DFT-PBEsol gives the (100) surface of MnCoAs (Pmm2) (12.4 Å film) a magnetic moment per atom of 1.0 Bohr magnetons per atom.
PW91 predicts that MnCoNi2B2 (Fmm2, no. 42) has a magnetic moment per atom of 0.5 Bohr magnetons per atom.